Within r2SCAN meta-GGA, SrPd2Si [Cmcm] is found to have a Pd 4d electron count per atom (filled states) of 9.4, an occupied Pd 4d band centre relative to E_F of -3.40 eV, a Si 3p electron count per atom (filled states) of 3.0 and an occupied Si 3p band centre relative to E_F of -3.37 eV.

Within r2SCAN+rVV10, C7H14CdN2O11P2 [P-1] is found to have a N 2p electron count per atom (filled states) of 3.4, a centre of gravity of the occupied N 2p states with respect to the top of the valence band of -5.88 eV, a H 1s electron count per atom (filled states) of 0.5, a centre of gravity of the occupied H 1s states with respect to the top of the valence band of -7.07 eV, a Cd 4d electron count per atom (filled states) of 10 and a centre of gravity of the occupied Cd 4d states with respect to the top of the valence band of -6.39 eV.

AuGe13Si17P [Pm] was studied in r2SCAN meta-GGA, where its Au 5d electron count per atom (filled states) equals 9.5, its occupied Au 5d band centre relative to E_F equals -5.44 eV, its Ge 4s electron count per atom (filled states) equals 1.3, its occupied Ge 4s band centre relative to E_F equals -9.52 eV, its Ge 4p electron count per atom (filled states) equals 2.7 and its occupied Ge 4p band centre relative to E_F equals -3.94 eV.

Within r2SCAN meta-GGA, Hf2Pt2AlBi [I-42d] is found to have a Bi 6s electron count per atom (filled states) of 1.6, a centre of gravity of the occupied Bi 6s states with respect to the top of the valence band of -11.70 eV, a Bi 6p electron count per atom (filled states) of 3.6 and a centre of gravity of the occupied Bi 6p states with respect to the top of the valence band of -3.52 eV.

Ti2Rh3Ge [Cmmm] was studied in r2SCAN meta-GGA, where its Ge 4p electron count per atom (filled states) equals 2.9 and its occupied Ge 4p band centre relative to E_F equals -4.52 eV.

Within r2SCAN+rVV10, C6H8Be2F6N4 [C2/c] is found to have a F 2p electron count per atom (filled states) of 5.6 and a centre of gravity of the occupied F 2p states with respect to the top of the valence band of -3.86 eV.

Within r2SCAN meta-GGA, Ba2Zn4In3Al [P-4m2] is found to have an In 5p electron count per atom (filled states) of 3.1, an occupied In 5p band centre relative to E_F of -2.09 eV, an Al 3p electron count per atom (filled states) of 2.7 and an occupied Al 3p band centre relative to E_F of -2.35 eV.

Within r2SCAN+rVV10, C15H13ClO5 [P-1] is found to have a C 2p electron count per atom (filled states) of 2.6, a centre of gravity of the occupied C 2p states with respect to the top of the valence band of -5.35 eV, a H 1s electron count per atom (filled states) of 0.7, a centre of gravity of the occupied H 1s states with respect to the top of the valence band of -5.56 eV, an O 2p electron count per atom (filled states) of 4.3 and a centre of gravity of the occupied O 2p states with respect to the top of the valence band of -4.69 eV.

Within r2SCAN+U, CuRuTeO6 [C2/c] is found to have a Cu 3d electron count per atom (filled states) of 9.2, a centre of gravity of the occupied Cu 3d states with respect to the top of the valence band of -4.38 eV, a Ru 4d electron count per atom (filled states) of 5.8, a centre of gravity of the occupied Ru 4d states with respect to the top of the valence band of -3.56 eV, a Te 5s electron count per atom (filled states) of 0.8 and a centre of gravity of the occupied Te 5s states with respect to the top of the valence band of -10.61 eV.

Zr2AlSi [Pmmn] was studied in r2SCAN meta-GGA, where its Zr 4d electron count per atom (filled states) equals 3.2, its occupied Zr 4d band centre relative to E_F equals -1.72 eV, its Al 3p electron count per atom (filled states) equals 2.3, its occupied Al 3p band centre relative to E_F equals -2.63 eV, its Si 3p electron count per atom (filled states) equals 3.0 and its occupied Si 3p band centre relative to E_F equals -3.10 eV.

MoMn2GeN [P4/mbm] was studied in r2SCAN meta-GGA, where its Ge 4p electron count per atom (filled states) equals 3.1, its occupied Ge 4p band centre relative to E_F equals -4.14 eV, its N 2p electron count per atom (filled states) equals 4.2 and its occupied N 2p band centre relative to E_F equals -6.62 eV.

Within r2SCAN+rVV10, Cs2RbGe2Cl7 [C2/m] is found to have a Ge 4p electron count per atom (filled states) of 1.6, a Cl 3p electron count per atom (filled states) of 5.5 and a centre of gravity of the occupied Cl 3p states with respect to the top of the valence band of -3.35 eV.

GeO2 [Cc] was studied in r2SCAN meta-GGA, where its Ge 4s electron count per atom (filled states) equals 0.5, its centre of gravity of the occupied Ge 4s states with respect to the top of the valence band equals -7.22 eV, its Ge 4p electron count per atom (filled states) equals 0.9, its centre of gravity of the occupied Ge 4p states with respect to the top of the valence band equals -3.71 eV, its O 2p electron count per atom (filled states) equals 5.0 and its centre of gravity of the occupied O 2p states with respect to the top of the valence band equals -1.87 eV.

Within r2SCAN+U, Ba3CaCuSi6O17 [Ama2] is found to have a Ba 5p electron count per atom (filled states) of 5.9, a centre of gravity of the occupied Ba 5p states with respect to the top of the valence band of -10.66 eV, a Cu 3d electron count per atom (filled states) of 9.2, a centre of gravity of the occupied Cu 3d states with respect to the top of the valence band of -3.25 eV, a Si 3p electron count per atom (filled states) of 0.9 and a centre of gravity of the occupied Si 3p states with respect to the top of the valence band of -4.96 eV.

Within r2SCAN meta-GGA, Y2CuInS4 [Cmcm] is found to have a S 3p electron count per atom (filled states) of 4.8 and a centre of gravity of the occupied S 3p states with respect to the top of the valence band of -3.46 eV.

LaIr2Sn2 [P4/nmm] was studied in r2SCAN meta-GGA, where its Sn 5s electron count per atom (filled states) equals 1.3, its occupied Sn 5s band centre relative to E_F equals -8.07 eV, its Sn 5p electron count per atom (filled states) equals 2.6 and its occupied Sn 5p band centre relative to E_F equals -3.49 eV.